DFT results

monoclinic (P21/c) ZrO2 with Ba on 3.12% of the cation sites and compensating vacancies on 1.56% of the O sites, clamped to the polar phase's (001) plane at -3% biaxial strain, in its own lowest orientation, one quasi-random Zr31BaO63 cell; r2SCAN+rVV10 (remark: not checked against measurements); smallest of the three pseudocubic lattice parameters 4.910 angstrom; bpc (apc ≤ bpc ≤ cpc) 5.133 angstrom; max(apc, bpc, cpc) 5.408 angstrom
charge-compensated Y-doped tetragonal Hf₀.₅Zr₀.₅O₂ (P42/nmc) with Y on 6.25% of cation sites and vacancies on 1.56% of O sites, Hf₁₅Zr₁₅Y₂O₆₃ SQS supercell, one configuration, matched to the polar phase's (111) plane at +1% biaxial strain, own lowest-energy orientation; r²SCAN (remark: not checked against measurements; the tetragonal cell is distorted, and is tetragonal only on average); smallest of the three pseudocubic lattice parameters 5.103 angstrom; bpc (apc ≤ bpc ≤ cpc) 5.118 angstrom; max(apc, bpc, cpc) 5.221 angstrom
Sn-doped m-HfO₂ (P21/c), 6.25 cat% Sn, Hf₃₀Sn₂O₆₄ SQS supercell, one configuration, matched to the polar phase's (001) plane at -2% biaxial strain, own lowest-energy orientation; r²SCAN (remark: not checked against measurements); smallest of the three pseudocubic lattice parameters 4.927 angstrom; bpc (apc ≤ bpc ≤ cpc) 5.150 angstrom; max(apc, bpc, cpc) 5.365 angstrom
polar orthorhombic (Pca21) Hf0.5Zr0.5O2 with Mg on 3.12% of the cation sites and compensating vacancies on 1.56% of the O sites, clamped to the polar phase's (111) plane at 0% biaxial strain, in its own lowest orientation, one quasi-random Zr16Hf15MgO63 cell; DFT-LDA (remark: not checked against measurements); smallest of the three pseudocubic lattice parameters 5.004 angstrom; bpc (apc ≤ bpc ≤ cpc) 5.023 angstrom; max(apc, bpc, cpc) 5.189 angstrom
polar orthorhombic HfO₂ (space group 29) with a cation-site Ti fraction of 6.25%, Hf₃₀Ti₂O₆₄ SQS supercell, one configuration, matched to the polar phase's (111) plane at -3% biaxial strain, own lowest-energy orientation; GGA-PBEsol (remark: not checked against measurements); smallest of the three pseudocubic lattice parameters 4.954 angstrom; bpc (apc ≤ bpc ≤ cpc) 4.971 angstrom; max(apc, bpc, cpc) 5.149 angstrom
Sc-doped antipolar orthorhombic Pbca ZrO₂ with 6.25% Sc on the cation sites and 1.56% charge-compensating O vacancies on the O sites, zero pressure, one Zr₃₀Sc₂O₆₃ SQS; DFT-LDA (remark: not checked against measurements); smallest of the three pseudocubic lattice parameters 4.986 angstrom; bpc (apc ≤ bpc ≤ cpc) 5.041 angstrom; max(apc, bpc, cpc) 5.200 angstrom
Al+Nb co-substituted HfO₂ with the tetragonal P42/nmc structure (cation-site fractions: 6.25% Al, 6.25% Nb), zero pressure, one Hf₂₈Al₂Nb₂O₆₄ SQS; HSE (remark: not checked against measurements; the tetragonal cell is distorted, and is tetragonal only on average); smallest of the three pseudocubic lattice parameters 5.044 angstrom; bpc (apc ≤ bpc ≤ cpc) 5.085 angstrom; max(apc, bpc, cpc) 5.245 angstrom
ZrO₂ + 12.5 at.% Y + 12.5 at.% Ta (cation basis), orthorhombic Pbca, antipolar, zero pressure, one Zr₂₄Y₄Ta₄O₆₄ SQS; r²SCAN (remark: not checked against measurements); smallest of the three pseudocubic lattice parameters 5.059 angstrom; bpc (apc ≤ bpc ≤ cpc) 5.114 angstrom; max(apc, bpc, cpc) 5.271 angstrom
tetragonal (P42/nmc) ZrO2 with Sr on 6.25% of the cation sites and compensating vacancies on 3.12% of the O sites, clamped to the polar phase's (001) plane at -2% biaxial strain, in its own lowest orientation, one quasi-random Zr30Sr2O62 cell; r2SCAN+rVV10 (remark: not checked against measurements); smallest of the three pseudocubic lattice parameters 4.965 angstrom; bpc (apc ≤ bpc ≤ cpc) 5.168 angstrom; max(apc, bpc, cpc) 5.188 angstrom
antipolar orthorhombic (Pbca) ZrO2 with La on 6.25% of the cation sites, Al on 6.25% of the cation sites and compensating vacancies on 3.12% of the O sites, stress-free, one quasi-random Zr28La2Al2O62 cell; GGA-PBEsol (remark: not checked against measurements); smallest of the three pseudocubic lattice parameters 5.063 angstrom; bpc (apc ≤ bpc ≤ cpc) 5.111 angstrom; max(apc, bpc, cpc) 5.201 angstrom
tetragonal (P42/nmc) HfO2 with Gd on 6.25% of the cation sites, Ti on 3.12% of the cation sites and compensating vacancies on 1.56% of the O sites, stress-free, one quasi-random Hf29Gd2TiO63 cell; GGA-PBEsol (remark: not checked against measurements); smallest of the three pseudocubic lattice parameters 5.076 angstrom; bpc (apc ≤ bpc ≤ cpc) 5.077 angstrom; max(apc, bpc, cpc) 5.140 angstrom
Sc/P co-substituted Hf₀.₅Zr₀.₅O₂ (monoclinic, P21/c) with cation fractions of 3.12% and 3.12%, respectively, zero pressure, one Hf₁₅Zr₁₅ScPO₆₄ SQS; GGA-PBEsol (remark: not checked against measurements); smallest of the three pseudocubic lattice parameters 5.127 angstrom; bpc (apc ≤ bpc ≤ cpc) 5.158 angstrom; max(apc, bpc, cpc) 5.308 angstrom
Al-doped antipolar orthorhombic Pbca ZrO₂ with 6.25% Al on the cation sites and 1.56% charge-compensating O vacancies on the O sites, Zr₃₀Al₂O₆₃ SQS supercell, one configuration, matched to the polar phase's (001) plane at -2% biaxial strain, own lowest-energy orientation; r2SCAN+rVV10 (remark: not checked against measurements); smallest of the three pseudocubic lattice parameters 4.943 angstrom; bpc (apc ≤ bpc ≤ cpc) 5.151 angstrom; max(apc, bpc, cpc) 5.238 angstrom
Ni-doped antipolar orthorhombic Pbca HfO₂ with 3.12% Ni on the cation sites and 1.56% charge-compensating O vacancies on the O sites, zero pressure, one Hf₃₁NiO₆₃ SQS; GGA-PBEsol (remark: not checked against measurements); smallest of the three pseudocubic lattice parameters 4.987 angstrom; bpc (apc ≤ bpc ≤ cpc) 5.058 angstrom; max(apc, bpc, cpc) 5.213 angstrom
charge-compensated Gd-doped tetragonal ZrO₂ (P42/nmc) with Gd on 18.8% of cation sites and vacancies on 4.69% of O sites, zero pressure, one Zr₂₆Gd₆O₆₁ SQS; HSE (remark: not checked against measurements; the tetragonal cell is distorted, and is tetragonal only on average; nearer to cubic than to tetragonal); smallest of the three pseudocubic lattice parameters 5.158 angstrom; bpc (apc ≤ bpc ≤ cpc) 5.165 angstrom; max(apc, bpc, cpc) 5.167 angstrom
Ga/Ta co-substituted ZrO₂ (monoclinic, P21/c) with cation fractions of 12.5% and 12.5%, respectively, zero pressure, one Zr₂₄Ga₄Ta₄O₆₄ SQS; DFT-LDA (remark: not checked against measurements); smallest of the three pseudocubic lattice parameters 5.037 angstrom; bpc (apc ≤ bpc ≤ cpc) 5.092 angstrom; max(apc, bpc, cpc) 5.240 angstrom
P21/c monoclinic phase of HfO₂ with Ba dopants at 6.25% of cation sites and charge-neutralizing O vacancies at 3.12% of sites, Hf₃₀Ba₂O₆₂ SQS supercell, one configuration, matched to the polar phase's (001) plane at +2% biaxial strain, own lowest-energy orientation; GGA-PBEsol (remark: not checked against measurements); smallest of the three pseudocubic lattice parameters 5.117 angstrom; bpc (apc ≤ bpc ≤ cpc) 5.147 angstrom; max(apc, bpc, cpc) 5.379 angstrom
polar orthorhombic (Pca21) HfO2 with Si on 6.25% of the cation sites, clamped to the polar phase's (001) plane at -3% biaxial strain, in its own lowest orientation, one quasi-random Hf30Si2O64 cell; DFT-LDA (remark: not checked against measurements); smallest of the three pseudocubic lattice parameters 4.800 angstrom; bpc (apc ≤ bpc ≤ cpc) 5.051 angstrom; max(apc, bpc, cpc) 5.227 angstrom
tetragonal (P42/nmc) Hf0.5Zr0.5O2 with La on 6.25% of the cation sites and compensating vacancies on 1.56% of the O sites, stress-free, one quasi-random Hf15Zr15La2O63 cell; GGA-PBEsol (remark: not checked against measurements; the tetragonal cell is distorted, and is tetragonal only on average); smallest of the three pseudocubic lattice parameters 5.110 angstrom; bpc (apc ≤ bpc ≤ cpc) 5.111 angstrom; max(apc, bpc, cpc) 5.186 angstrom
monoclinic (P21/c) Hf0.5Zr0.5O2 with Si on 6.25% of the cation sites, clamped to the polar phase's (111) plane at +1% biaxial strain, in its own lowest orientation, one quasi-random Hf15Zr15Si2O64 cell; r2SCAN+rVV10 (remark: not checked against measurements; the monoclinic phase is strongly distorted); smallest of the three pseudocubic lattice parameters 5.037 angstrom; bpc (apc ≤ bpc ≤ cpc) 5.196 angstrom; max(apc, bpc, cpc) 5.400 angstrom
monoclinic (P21/c) HfO2 with Sr on 3.12% of the cation sites and compensating vacancies on 1.56% of the O sites, clamped to the polar phase's (001) plane at -1% biaxial strain, in its own lowest orientation, one quasi-random Hf31SrO63 cell; DFT-LDA (remark: not checked against measurements); smallest of the three pseudocubic lattice parameters 4.932 angstrom; bpc (apc ≤ bpc ≤ cpc) 5.141 angstrom; max(apc, bpc, cpc) 5.260 angstrom
monoclinic (P21/c) Hf0.5Zr0.5O2 with Gd on 12.5% of the cation sites and compensating vacancies on 3.12% of the O sites, stress-free, one quasi-random Hf14Zr14Gd4O62 cell; r²SCAN (remark: not checked against measurements); smallest of the three pseudocubic lattice parameters 5.185 angstrom; bpc (apc ≤ bpc ≤ cpc) 5.235 angstrom; max(apc, bpc, cpc) 5.342 angstrom
co-substituted antipolar Pbca-ZrO₂ with Gd at a cation fraction of 6.25% and F at an anion fraction of 3.12%, zero pressure, one Zr₃₀Gd₂O₆₂F₂ SQS; GGA-PBEsol (remark: not checked against measurements); smallest of the three pseudocubic lattice parameters 5.044 angstrom; bpc (apc ≤ bpc ≤ cpc) 5.101 angstrom; max(apc, bpc, cpc) 5.268 angstrom
P21/c monoclinic phase of HfO₂ with Sc dopants at 6.25% of cation sites and charge-neutralizing O vacancies at 1.56% of sites, Hf₃₀Sc₂O₆₃ SQS supercell, one configuration, matched to the polar phase's (001) plane at 0% biaxial strain, own lowest-energy orientation; GGA-PBEsol (remark: not checked against measurements); smallest of the three pseudocubic lattice parameters 5.017 angstrom; bpc (apc ≤ bpc ≤ cpc) 5.221 angstrom; max(apc, bpc, cpc) 5.262 angstrom